| compound | space group | system | measured | theory | calculated direct band gap [eV] |
|---|---|---|---|---|---|
| Sc2Se3 | P21/m | (010) surface, 5.7 Å film | bulk Sc2Se3 (Fddd): band gap 2.13 eV | DFT-PBEsol | 1.135 |